Relaxed structures from a DFT study of O on N's site at the threading edge (a-type) dislocation in AlN (P63mc)

They can include metastable forms and reference structures, such as a clean host or a free molecule. Learned potentials proposed many of the starting structures, and made any amorphous part.

The defect in the dipole's cell (Al340N339O, charge -2, net moment 1 μB), relaxed in r2SCAN:
680
Lattice="26.4386 0 -0.0002 1.6211 26.9622 -0.0001 0 0 9.9566" pbc="T T T"
N 9.005 9.053 1.828
N 22.243 16.2 1.825
N 23.658 18.889 1.802
O 19.738 22.085 1.814
N 22.149 0.106 1.899
N 18.884 0.167 1.901
N 25.461 0.227 1.898
N 2.35 0.408 1.897
N 15.55 0.384 1.901
N 5.666 0.588 1.9
N 12.231 0.589 1.901
N 8.95 0.674 1.902
N 20.546 2.8 1.897
N 23.773 2.799 1.898
N 0.61 2.909 1.899
N 17.303 2.897 1.901
N 3.927 3.083 1.901
N 13.994 3.092 1.903
N 7.287 3.298 1.904
N 10.637 3.312 1.905
N 18.998 5.513 1.897
N 22.171 5.461 1.895
N 25.353 5.493 1.896
N 2.141 5.617 1.901
N 15.794 5.645 1.903
N 5.436 5.833 1.909
N 12.506 5.875 1.912
N 8.986 6.244 1.937
N 20.663 8.183 1.887
N 23.723 8.162 1.886
N 26.778 8.241 1.888
N 17.627 8.296 1.888
N 3.348 8.423 1.886
N 14.648 8.486 1.886
N 6.234 8.713 1.864
N 11.782 8.767 1.862
N 22.208 10.872 1.875
N 25.196 10.904 1.877
N 19.233 10.971 1.878
N 1.709 11.073 1.881
N 16.304 11.173 1.882
N 4.614 11.331 1.878
N 13.4 11.394 1.876
N 7.505 11.597 1.865
N 10.501 11.618 1.864
N 20.748 13.623 1.863
N 23.702 13.561 1.861
N 26.629 13.719 1.872
N 17.852 13.873 1.877
N 3.09 13.98 1.88
N 14.931 14.064 1.876
N 6.012 14.206 1.877
N 11.999 14.242 1.875
N 9.004 14.294 1.875
N 25.14 16.332 1.853
N 1.572 16.636 1.876
N 19.404 16.58 1.869
N 16.462 16.747 1.87
N 4.505 16.846 1.879
N 13.508 16.898 1.877
N 7.494 16.961 1.88
N 10.509 16.976 1.88
N 21.099 19.296 1.925
N 26.416 19.279 1.863
N 18.079 19.42 1.854
N 2.915 19.483 1.877
N 5.93 19.61 1.883
N 12.043 19.645 1.883
N 15.08 19.554 1.876
N 8.985 19.665 1.884
N 24.15 21.751 1.881
N 27.438 22.025 1.887
N 4.202 22.197 1.889
N 16.778 22.167 1.878
N 7.373 22.302 1.89
N 10.523 22.332 1.89
N 13.657 22.284 1.887
N 22.099 24.335 1.902
N 25.511 24.491 1.896
N 2.416 24.703 1.893
N 18.695 24.655 1.895
N 5.699 24.872 1.894
N 15.396 24.857 1.893
N 8.941 24.97 1.896
N 12.16 24.967 1.895
Al 22.235 17.927 2.44
Al 22.818 20.414 2.448
Al 18.296 21.184 2.445
Al 20.29 23.672 2.445
Al 22.152 1.918 2.474
Al 18.911 1.975 2.476
Al 25.428 2.021 2.477
Al 2.3 2.194 2.479
Al 15.613 2.172 2.479
Al 5.636 2.385 2.48
Al 12.284 2.386 2.48
Al 8.963 2.483 2.48
Al 20.572 4.598 2.479
Al 23.764 4.598 2.479
Al 0.55 4.699 2.482
Al 17.371 4.695 2.481
Al 3.824 4.867 2.485
Al 14.11 4.88 2.485
Al 7.178 5.08 2.508
Al 10.746 5.102 2.503
Al 19.109 7.313 2.483
Al 22.185 7.259 2.482
Al 25.273 7.29 2.484
Al 1.909 7.407 2.488
Al 16.065 7.442 2.487
Al 4.919 7.598 2.491
Al 13.084 7.639 2.49
Al 7.763 7.906 2.495
Al 10.274 7.945 2.502
Al 20.694 9.98 2.48
Al 23.709 9.956 2.48
Al 26.717 10.036 2.483
Al 17.71 10.099 2.482
Al 3.242 10.221 2.484
Al 14.777 10.293 2.481
Al 6.147 10.491 2.481
Al 11.878 10.541 2.481
Al 9.01 10.751 2.48
Al 22.207 12.66 2.473
Al 25.199 12.689 2.476
Al 19.239 12.769 2.475
Al 1.707 12.868 2.48
Al 16.335 12.986 2.476
Al 4.614 13.122 2.481
Al 13.418 13.186 2.479
Al 7.528 13.349 2.484
Al 10.493 13.369 2.483
Al 23.711 15.329 2.464
Al 20.732 15.408 2.464
Al 26.643 15.505 2.474
Al 17.884 15.697 2.468
Al 3.094 15.777 2.479
Al 14.951 15.864 2.474
Al 6.025 15.982 2.483
Al 11.996 16.018 2.481
Al 9.007 16.065 2.483
Al 25.112 18.101 2.458
Al 1.499 18.435 2.474
Al 19.541 18.436 2.459
Al 16.555 18.547 2.464
Al 4.452 18.633 2.479
Al 7.471 18.742 2.48
Al 13.548 18.685 2.475
Al 10.514 18.758 2.48
Al 25.903 21.016 2.453
Al 2.65 21.254 2.468
Al 15.199 21.339 2.47
Al 5.814 21.392 2.474
Al 12.085 21.431 2.476
Al 8.958 21.45 2.477
Al 23.864 23.534 2.458
Al 27.237 23.795 2.466
Al 16.994 23.932 2.466
Al 4.095 23.977 2.471
Al 7.341 24.089 2.474
Al 10.551 24.12 2.475
Al 13.757 24.067 2.472
Al 22.123 26.187 2.466
Al 25.447 26.288 2.47
Al 18.791 26.425 2.474
Al 2.343 26.485 2.473
Al 15.473 26.639 2.475
Al 5.661 26.66 2.475
Al 8.944 26.766 2.476
Al 12.197 26.761 2.476
N 7.729 7.824 4.349
N 9.011 10.72 4.337
N 23.719 15.3 4.34
N 20.712 15.358 4.342
N 22.198 17.894 4.304
N 25.114 18.08 4.325
N 19.468 18.338 4.347
N 22.887 20.526 4.327
N 18.276 21.186 4.327
N 22.156 1.946 4.387
N 18.907 2.002 4.389
N 25.433 2.052 4.386
N 2.304 2.227 4.388
N 15.611 2.199 4.391
N 5.642 2.414 4.394
N 12.278 2.415 4.395
N 8.963 2.508 4.395
N 20.574 4.612 4.385
N 23.767 4.614 4.384
N 0.55 4.719 4.385
N 17.373 4.71 4.387
N 3.823 4.891 4.39
N 14.114 4.899 4.393
N 7.199 5.118 4.398
N 10.733 5.133 4.4
N 19.114 7.306 4.376
N 22.187 7.257 4.376
N 25.272 7.289 4.376
N 1.899 7.401 4.375
N 16.079 7.428 4.375
N 4.89 7.576 4.369
N 13.116 7.61 4.37
N 10.302 7.846 4.351
N 23.712 9.942 4.369
N 20.691 9.962 4.369
N 26.725 10.021 4.371
N 17.702 10.075 4.37
N 3.251 10.2 4.372
N 14.77 10.266 4.371
N 6.153 10.463 4.362
N 11.873 10.508 4.361
N 22.207 12.633 4.358
N 19.221 12.733 4.361
N 25.212 12.667 4.361
N 1.726 12.845 4.368
N 16.316 12.952 4.368
N 4.632 13.098 4.369
N 13.4 13.159 4.367
N 7.538 13.327 4.359
N 10.485 13.347 4.359
N 26.661 15.482 4.358
N 17.855 15.648 4.359
N 3.111 15.753 4.368
N 14.929 15.836 4.365
N 6.036 15.965 4.368
N 11.983 16 4.366
N 9.006 16.051 4.367
N 1.503 18.412 4.363
N 16.524 18.523 4.358
N 4.456 18.621 4.371
N 7.471 18.736 4.373
N 13.531 18.673 4.369
N 10.507 18.752 4.373
N 25.929 21.034 4.373
N 2.657 21.261 4.38
N 15.189 21.341 4.372
N 5.815 21.398 4.38
N 12.079 21.435 4.378
N 8.956 21.456 4.379
N 23.87 23.59 4.383
N 20.345 23.656 4.352
N 27.242 23.83 4.382
N 4.098 24.002 4.383
N 16.997 23.96 4.382
N 7.342 24.108 4.384
N 10.55 24.136 4.384
N 13.754 24.086 4.383
N 22.125 26.225 4.39
N 25.454 26.329 4.386
N 18.796 26.447 4.389
N 2.35 26.522 4.385
N 5.667 26.691 4.388
N 15.468 26.671 4.389
N 8.946 26.79 4.389
N 12.194 26.785 4.389
Al 5.425 5.842 4.947
Al 12.526 5.879 4.945
Al 9 6.301 4.868
Al 9.007 8.995 4.95
Al 19.396 16.557 4.949
Al 23.579 18.897 4.928
Al 21.046 19.283 4.934
Al 24.146 21.748 4.935
Al 22.148 0.125 4.959
Al 18.879 0.182 4.962
Al 25.458 0.25 4.962
Al 2.348 0.434 4.965
Al 15.56 0.392 4.966
Al 5.668 0.609 4.965
Al 12.238 0.603 4.965
Al 8.955 0.688 4.964
Al 20.544 2.811 4.964
Al 23.773 2.816 4.963
Al 0.608 2.931 4.964
Al 17.304 2.912 4.964
Al 3.926 3.108 4.964
Al 14.001 3.108 4.964
Al 7.289 3.324 4.958
Al 10.641 3.331 4.958
Al 19.003 5.52 4.965
Al 22.171 5.469 4.966
Al 25.349 5.505 4.965
Al 2.131 5.629 4.962
Al 15.807 5.652 4.961
Al 20.664 8.182 4.968
Al 23.721 8.163 4.968
Al 26.774 8.239 4.97
Al 17.632 8.288 4.969
Al 3.341 8.413 4.971
Al 14.658 8.47 4.969
Al 6.237 8.682 4.963
Al 11.78 8.73 4.963
Al 22.205 10.868 4.968
Al 25.198 10.899 4.97
Al 19.227 10.961 4.967
Al 1.716 11.062 4.971
Al 16.299 11.157 4.967
Al 4.625 11.312 4.97
Al 13.393 11.374 4.968
Al 7.519 11.571 4.968
Al 10.494 11.591 4.968
Al 20.737 13.615 4.963
Al 23.699 13.559 4.965
Al 26.635 13.712 4.967
Al 17.843 13.857 4.96
Al 3.101 13.963 4.968
Al 14.924 14.047 4.966
Al 6.025 14.189 4.971
Al 11.992 14.225 4.969
Al 9.007 14.281 4.97
Al 22.224 16.212 4.953
Al 25.126 16.336 4.958
Al 1.57 16.621 4.965
Al 16.465 16.732 4.96
Al 4.508 16.832 4.971
Al 13.508 16.885 4.968
Al 7.497 16.952 4.972
Al 10.51 16.968 4.971
Al 26.37 19.26 4.962
Al 18.096 19.396 4.954
Al 2.893 19.47 4.971
Al 15.091 19.543 4.965
Al 5.923 19.605 4.972
Al 12.049 19.64 4.969
Al 8.985 19.663 4.971
Al 19.929 21.878 5.039
Al 27.422 22.032 4.959
Al 4.192 22.206 4.967
Al 16.811 22.159 4.964
Al 7.372 22.31 4.968
Al 10.53 22.336 4.968
Al 13.675 22.283 4.967
Al 22.107 24.363 4.954
Al 25.499 24.512 4.957
Al 18.726 24.628 4.975
Al 2.406 24.724 4.963
Al 5.697 24.89 4.966
Al 15.414 24.864 4.967
Al 8.945 24.983 4.966
Al 12.17 24.976 4.966
N 6.234 8.713 6.842
N 11.782 8.767 6.84
N 9.004 9.052 6.806
N 7.505 11.597 6.843
N 10.5 11.618 6.842
N 20.748 13.622 6.841
N 23.702 13.561 6.84
N 22.244 16.2 6.812
N 25.138 16.337 6.83
N 19.399 16.57 6.842
N 16.458 16.744 6.849
N 23.652 18.901 6.776
N 21.083 19.247 6.839
N 26.414 19.281 6.844
N 18.068 19.411 6.834
N 24.154 21.764 6.843
N 19.863 22.011 6.84
N 16.782 22.159 6.85
N 22.153 0.114 6.877
N 18.886 0.175 6.88
N 25.462 0.228 6.876
N 2.35 0.408 6.876
N 15.55 0.389 6.879
N 5.666 0.588 6.878
N 12.231 0.588 6.879
N 8.95 0.674 6.88
N 20.547 2.803 6.876
N 23.774 2.802 6.876
N 0.61 2.909 6.877
N 17.303 2.899 6.88
N 3.927 3.083 6.879
N 13.994 3.093 6.881
N 7.287 3.298 6.882
N 10.637 3.312 6.884
N 18.998 5.514 6.875
N 22.171 5.463 6.873
N 25.354 5.494 6.875
N 2.141 5.617 6.88
N 15.794 5.646 6.882
N 5.436 5.833 6.888
N 12.505 5.875 6.89
N 8.986 6.244 6.915
N 20.663 8.183 6.865
N 23.723 8.163 6.865
N 26.779 8.241 6.866
N 17.627 8.296 6.866
N 3.348 8.423 6.864
N 14.648 8.486 6.864
N 22.208 10.872 6.854
N 25.196 10.904 6.856
N 19.233 10.97 6.856
N 1.709 11.073 6.859
N 16.303 11.172 6.86
N 4.614 11.331 6.857
N 13.4 11.394 6.854
N 26.629 13.721 6.85
N 17.85 13.871 6.854
N 3.09 13.98 6.858
N 14.929 14.063 6.855
N 6.011 14.206 6.855
N 11.999 14.241 6.853
N 9.003 14.294 6.853
N 1.571 16.636 6.854
N 4.504 16.846 6.858
N 13.506 16.897 6.855
N 7.493 16.961 6.859
N 10.509 16.976 6.858
N 2.914 19.482 6.856
N 5.93 19.61 6.861
N 12.042 19.644 6.861
N 15.076 19.551 6.854
N 8.984 19.665 6.863
N 27.436 22.025 6.86
N 4.201 22.197 6.866
N 7.373 22.302 6.868
N 10.524 22.332 6.867
N 13.659 22.282 6.864
N 22.118 24.36 6.883
N 25.514 24.495 6.874
N 2.416 24.703 6.871
N 18.7 24.668 6.881
N 5.699 24.872 6.872
N 15.399 24.855 6.872
N 8.941 24.97 6.874
N 12.161 24.966 6.873
Al 23.713 15.33 7.446
Al 20.729 15.408 7.445
Al 17.881 15.694 7.449
Al 22.231 17.934 7.428
Al 25.104 18.108 7.44
Al 16.551 18.545 7.449
Al 22.818 20.442 7.433
Al 25.899 21.021 7.434
Al 18.338 21.19 7.443
Al 2.648 21.255 7.444
Al 15.205 21.338 7.447
Al 23.863 23.541 7.439
Al 27.237 23.796 7.443
Al 17.007 23.923 7.441
Al 4.095 23.977 7.449
Al 13.76 24.066 7.45
Al 22.127 26.194 7.447
Al 25.448 26.291 7.448
Al 22.154 1.922 7.453
Al 18.911 1.978 7.455
Al 25.428 2.022 7.455
Al 2.3 2.195 7.457
Al 15.612 2.174 7.458
Al 5.636 2.384 7.458
Al 12.284 2.386 7.458
Al 8.964 2.482 7.458
Al 20.573 4.6 7.458
Al 23.765 4.6 7.458
Al 0.55 4.7 7.46
Al 17.371 4.696 7.46
Al 3.824 4.867 7.464
Al 14.11 4.88 7.464
Al 7.178 5.08 7.487
Al 10.746 5.102 7.481
Al 19.109 7.313 7.462
Al 22.186 7.26 7.46
Al 25.273 7.291 7.462
Al 1.909 7.407 7.466
Al 16.065 7.442 7.465
Al 4.919 7.598 7.469
Al 13.084 7.639 7.468
Al 7.762 7.906 7.473
Al 10.274 7.945 7.48
Al 20.694 9.98 7.458
Al 23.709 9.957 7.459
Al 26.717 10.037 7.462
Al 17.71 10.099 7.46
Al 3.242 10.221 7.463
Al 14.776 10.293 7.46
Al 6.147 10.491 7.459
Al 11.878 10.541 7.459
Al 9.009 10.751 7.458
Al 22.207 12.66 7.451
Al 25.199 12.689 7.455
Al 19.239 12.769 7.454
Al 1.706 12.869 7.459
Al 16.334 12.985 7.455
Al 4.614 13.122 7.46
Al 13.417 13.186 7.458
Al 7.528 13.349 7.463
Al 10.493 13.369 7.462
Al 26.641 15.508 7.452
Al 3.093 15.777 7.458
Al 14.949 15.863 7.454
Al 6.025 15.982 7.462
Al 11.995 16.018 7.459
Al 9.007 16.065 7.462
Al 1.496 18.435 7.454
Al 19.529 18.427 7.45
Al 4.451 18.633 7.458
Al 7.47 18.742 7.459
Al 13.546 18.685 7.455
Al 10.513 18.758 7.458
Al 5.814 21.392 7.452
Al 12.086 21.431 7.453
Al 8.959 21.45 7.454
Al 20.312 23.634 7.466
Al 7.341 24.089 7.452
Al 10.552 24.12 7.453
Al 18.793 26.429 7.456
Al 2.344 26.485 7.451
Al 15.475 26.638 7.453
Al 5.662 26.66 7.453
Al 8.944 26.765 7.454
Al 12.198 26.76 7.454
N 4.89 7.576 9.348
N 13.116 7.61 9.348
N 7.729 7.824 9.328
N 10.302 7.847 9.329
N 23.712 9.943 9.347
N 20.691 9.963 9.347
N 26.725 10.022 9.349
N 17.702 10.075 9.349
N 3.251 10.2 9.35
N 14.77 10.265 9.35
N 6.153 10.463 9.341
N 11.873 10.508 9.339
N 9.011 10.72 9.315
N 22.206 12.635 9.336
N 19.222 12.733 9.34
N 25.21 12.67 9.34
N 1.726 12.844 9.346
N 16.315 12.95 9.346
N 4.632 13.098 9.347
N 13.4 13.158 9.345
N 7.538 13.327 9.338
N 10.485 13.347 9.337
N 23.711 15.31 9.32
N 20.709 15.36 9.321
N 26.66 15.48 9.335
N 17.85 15.64 9.34
N 3.11 15.753 9.347
N 14.927 15.835 9.345
N 6.036 15.965 9.346
N 11.982 16 9.345
N 9.006 16.051 9.345
N 22.161 17.934 9.292
N 25.114 18.073 9.306
N 19.449 18.32 9.327
N 1.505 18.412 9.342
N 16.513 18.521 9.342
N 4.457 18.621 9.35
N 13.526 18.673 9.348
N 23.006 20.521 9.277
N 18.204 21.195 9.332
N 22.157 1.946 9.367
N 18.907 2.002 9.368
N 25.434 2.053 9.365
N 2.305 2.228 9.366
N 15.61 2.201 9.37
N 5.642 2.415 9.372
N 12.277 2.417 9.373
N 8.963 2.508 9.373
N 20.574 4.612 9.363
N 23.767 4.614 9.363
N 0.55 4.719 9.364
N 17.373 4.71 9.366
N 3.823 4.891 9.369
N 14.113 4.9 9.371
N 7.199 5.118 9.376
N 10.733 5.133 9.378
N 19.114 7.306 9.355
N 22.187 7.257 9.354
N 25.272 7.29 9.354
N 1.898 7.401 9.353
N 16.079 7.428 9.354
N 7.47 18.736 9.351
N 10.505 18.751 9.351
N 25.963 21.043 9.354
N 2.666 21.262 9.357
N 15.164 21.344 9.351
N 5.817 21.399 9.358
N 12.071 21.436 9.356
N 8.954 21.456 9.357
N 23.88 23.592 9.367
N 20.338 23.668 9.393
N 27.248 23.834 9.361
N 4.1 24.003 9.362
N 16.986 23.967 9.36
N 7.342 24.108 9.362
N 10.548 24.137 9.362
N 13.749 24.089 9.361
N 22.127 26.226 9.372
N 25.456 26.332 9.364
N 2.351 26.524 9.364
N 18.792 26.452 9.371
N 5.667 26.691 9.366
N 15.465 26.675 9.367
N 8.946 26.79 9.367
N 12.192 26.787 9.367
Al 9 6.301 9.846
Al 22.148 0.125 9.936
Al 18.878 0.179 9.938
Al 25.459 0.251 9.94
Al 2.349 0.435 9.943
Al 15.559 0.394 9.943
Al 5.668 0.609 9.943
Al 12.236 0.605 9.943
Al 8.954 0.689 9.942
Al 20.544 2.811 9.942
Al 23.773 2.816 9.942
Al 0.608 2.932 9.942
Al 17.304 2.911 9.942
Al 3.926 3.109 9.942
Al 14 3.109 9.942
Al 7.289 3.324 9.936
Al 10.641 3.332 9.937
Al 19.003 5.519 9.943
Al 22.171 5.47 9.944
Al 25.349 5.505 9.943
Al 2.131 5.63 9.94
Al 15.807 5.652 9.939
Al 5.425 5.842 9.925
Al 12.525 5.879 9.923
Al 20.664 8.182 9.946
Al 23.721 8.164 9.947
Al 26.774 8.24 9.948
Al 17.632 8.288 9.947
Al 3.341 8.413 9.949
Al 14.658 8.47 9.948
Al 6.237 8.682 9.941
Al 11.78 8.73 9.941
Al 9.007 8.995 9.928
Al 22.205 10.87 9.946
Al 25.197 10.902 9.948
Al 19.227 10.962 9.946
Al 1.716 11.062 9.949
Al 16.298 11.156 9.945
Al 4.625 11.312 9.948
Al 13.394 11.373 9.946
Al 7.519 11.571 9.947
Al 10.494 11.591 9.947
Al 20.737 13.618 9.941
Al 23.696 13.566 9.942
Al 26.635 13.712 9.946
Al 17.842 13.855 9.939
Al 3.101 13.963 9.947
Al 14.924 14.047 9.944
Al 6.025 14.188 9.949
Al 11.992 14.225 9.948
Al 9.007 14.28 9.948
Al 22.214 16.238 9.92
Al 25.126 16.334 9.937
Al 1.569 16.621 9.942
Al 19.391 16.562 9.925
Al 16.465 16.733 9.936
Al 4.507 16.832 9.949
Al 13.507 16.886 9.946
Al 7.496 16.951 9.95
Al 10.51 16.967 9.949
Al 23.574 18.899 9.901
Al 26.369 19.262 9.936
Al 18.097 19.405 9.917
Al 21.008 19.429 9.912
Al 2.894 19.471 9.948
Al 15.085 19.547 9.941
Al 5.923 19.606 9.95
Al 12.046 19.641 9.947
Al 8.984 19.663 9.949
Al 24.185 21.747 9.915
Al 19.975 21.762 9.894
Al 27.44 22.036 9.939
Al 4.197 22.207 9.945
Al 16.78 22.169 9.936
Al 7.372 22.31 9.947
Al 10.526 22.337 9.947
Al 13.662 22.286 9.945
Al 22.101 24.357 9.926
Al 25.502 24.515 9.934
Al 18.724 24.625 9.937
Al 2.409 24.728 9.941
Al 5.698 24.891 9.944
Al 15.409 24.869 9.94
Al 8.944 24.984 9.945
Al 12.167 24.978 9.944
